{"compound": "C₂H₆N₄Se₂", "space_group": "P2₁/c, monoclinic", "method": "rVV10", "remark": "doubtful", "electron effective mass [m_e]": 3.65}
{"compound": "Zr₃Se₂", "space_group": "I4/mmm, tetragonal", "system": "P = 1.5 GPa", "method": "r²SCAN+D3(BJ)-ATM", "density of states within about 0.2 eV of the Fermi level [states/eV per atom]": 0.326}
{"compound": "HfSeTe", "space_group": "I2₁2₁2₁, orthorhombic", "method": "vdW-DF3-opt1", "formation energy [eV/atom]": -0.72}
{"compound": "Pu₂Rh₂In", "space_group": "P4/mbm, tetragonal", "system": "+4.5% [110]/[001] shear strain", "method": "PBEsol+SOC", "magnetic moment [μB/atom]": 1.75}
{"compound": "PdAuAg₂Sn₆", "space_group": "P2, monoclinic", "system": "+1.6% [100] uniaxial strain", "method": "r2SCAN", "density of states within about 0.2 eV of the Fermi level [states/eV per atom]": 0.391, "energy relative to the unstrained cell [meV/atom]": 0.695, "uniaxial stress, positive in tension [GPa]": 0.607}
{"compound": "CSe2", "space_group": "Cmce", "method": "r²SCAN+rVV10", "calculated band gap [eV]": 2.63}
{"compound": "Ni2BC", "space_group": "Cc", "method": "HSE06", "remark": "doubtful: it includes the strain energy of another functional's geometry", "formation energy [eV/atom]": 0.22}
{"compound": "SrYAuSe₃", "space_group": "Cmcm, orthorhombic", "method": "r2SCAN", "density [g/cm³]": 6.619, "mean distance to the nearest neighbour [Å]": 2.740, "lattice constant a [Å]": 4.145, "lattice constant b [Å]": 13.81, "lattice constant c [Å]": 10.70, "mean distance from the Au site to its 4 nearest neighbours [Å]": 2.625}